crystal, space group, theory, result, experiment
3R-molybdenum ditelluride, -, r²SCAN+D4, crystal density 7.47 g cm⁻³; energy relative to the most stable decomposition products -76 meV/atom, MoTe2 (P63/mmc): density 7.7 g/cm³
pertechnetyl fluoride, P21/c, r²SCAN+rVV10, crystal density 4.29 g cm⁻³; energy relative to the most stable decomposition products -12 meV/atom; E_coh 4.83 eV/atom, -
CaLaN2H, Pmn21, r²SCAN+rVV10, crystal density 4.88 g cm⁻³; E_coh 4.86 eV/atom, -
CuAl2P5, Pmn21, r2SCAN meta-GGA, crystal density 3.01 g cm⁻³; energy relative to the most stable decomposition products 70 meV/atom; E_coh 3.88 eV/atom, -
BaH2SeI2, Pnma, r2SCAN meta-GGA, crystal density 4.33 g cm⁻³; energy relative to the most stable decomposition products -2 meV/atom; E_coh 3.01 eV/atom, -
CsH3P2O6, P-1, r2SCAN meta-GGA, crystal density 2.84 g cm⁻³; energy relative to the most stable decomposition products 38 meV/atom; E_coh 4.44 eV/atom, -
Re4Os2PdC, P-6m2, r2SCAN meta-GGA, crystal density 19.35 g cm⁻³; energy relative to the most stable decomposition products 76 meV/atom; E_coh 7.27 eV/atom; DOS(EF) 0.71 per eV per atom, -
GaTiO3I, R-3, r2SCAN meta-GGA, crystal density 3.77 g cm⁻³, -
CdAl2SnP4, I-42m, r2SCAN meta-GGA, crystal density 3.72 g cm⁻³; E_coh 3.58 eV/atom, -
LuBC, Cmcm, r²SCAN+rVV10, crystal density 9.30 g cm⁻³; energy relative to the most stable decomposition products 32 meV/atom; E_coh 6.84 eV/atom; DOS(EF) 0.17 per eV per atom, -
Bi2Pd2O7, Fd-3m, r2SCAN meta-GGA, crystal density 8.81 g cm⁻³; E_coh 3.84 eV/atom, -
Rb2CuCl4, Cmce, optB86b-vdW, crystal density 3.23 g cm⁻³; energy relative to the most stable decomposition products 11 meV/atom, -
Cs2PbSe2, Pm, r2SCAN meta-GGA, crystal density 4.80 g cm⁻³; energy relative to the most stable decomposition products 58 meV/atom; E_coh 2.86 eV/atom, -
SmCrS3, Pnma, r2SCAN meta-GGA, crystal density 5.29 g cm⁻³; energy relative to the most stable decomposition products 0 meV/atom, -
Th2PtAg2Hg, P-6m2, r2SCAN meta-GGA, crystal density 12.94 g cm⁻³; energy relative to the most stable decomposition products 103 meV/atom; E_coh 4.44 eV/atom; DOS(EF) 0.53 per eV per atom, -
ScPtAs, F-43m, r²SCAN+D4, crystal density 9.16 g cm⁻³; DOS(EF) 0.003 per eV per atom, -
MgPdSn, F-43m, DFT (PBEsol), crystal density 6.71 g cm⁻³; DOS(EF) 0.43 per eV per atom, -
YBiV2O8, I-4, r2SCAN meta-GGA, crystal density 5.96 g cm⁻³; energy relative to the most stable decomposition products 15 meV/atom; E_coh 5.90 eV/atom, -
Na6MgCH4I8, Pmm2, r2SCAN meta-GGA, crystal density 3.42 g cm⁻³; energy relative to the most stable decomposition products 53 meV/atom; E_coh 2.84 eV/atom, -
K2TiSe2S, C2/c, r²SCAN+rVV10, crystal density 3.08 g cm⁻³; energy relative to the most stable decomposition products 22 meV/atom; E_coh 4.03 eV/atom, -
SrMg3Si, P4/nmm, r2SCAN meta-GGA, crystal density 2.53 g cm⁻³; energy relative to the most stable decomposition products 51 meV/atom; E_coh 2.55 eV/atom; DOS(EF) 0.33 per eV per atom, -
Hg3BO3, R-3, r2SCAN meta-GGA, crystal density 9.02 g cm⁻³; energy relative to the most stable decomposition products 29 meV/atom; E_coh 3.38 eV/atom, -
YNiO3, R-3, r²SCAN+U, crystal density 6.18 g cm⁻³; energy relative to the most stable decomposition products 44 meV/atom, -
TlSe3Cl, P2, r²SCAN+rVV10, crystal density 5.23 g cm⁻³; E_coh 2.75 eV/atom, -
ScCu2, I4/mmm, r²SCAN+rVV10, crystal density 6.50 g cm⁻³; energy relative to the most stable decomposition products -5 meV/atom; E_coh 4.40 eV/atom; DOS(EF) 0.36 per eV per atom, -
Cs2NaAsO4, P21/m, r2SCAN meta-GGA, crystal density 4.60 g cm⁻³; energy relative to the most stable decomposition products -24 meV/atom; E_coh 3.97 eV/atom, -
Tl2CdSiTe4, I-42m, r²SCAN+rVV10, crystal density 6.99 g cm⁻³; energy relative to the most stable decomposition products -20 meV/atom; E_coh 2.96 eV/atom, "density 7.075 g/cm³ (tetragonal, X-ray density)"
KLaBi2O6, R3, r2SCAN meta-GGA, crystal density 7.15 g cm⁻³; energy relative to the most stable decomposition products 63 meV/atom; E_coh 4.50 eV/atom, -
Y3Ru2Te2, R-3m, r2SCAN meta-GGA, crystal density 6.58 g cm⁻³; energy relative to the most stable decomposition products 34 meV/atom; E_coh 5.23 eV/atom; DOS(EF) 0.61 per eV per atom, -
Cs2GaReO6, P-1, r2SCAN meta-GGA, crystal density 4.76 g cm⁻³; E_coh 4.85 eV/atom, -
SrCd6Bi, P4/mmm, DFT (PBE), crystal density 7.77 g cm⁻³; energy relative to the most stable decomposition products 66 meV/atom; E_coh 1.25 eV/atom; DOS(EF) 0.40 per eV per atom, -
LuRhSn, P-62m, r2SCAN meta-GGA, crystal density 10.93 g cm⁻³; energy relative to the most stable decomposition products -51 meV/atom; E_coh 5.23 eV/atom; DOS(EF) 0.53 per eV per atom, -